According to HSE, orthorhombic NbTiRbO5 (space group Pnma) has a computed electronic band gap of 4.42 eV.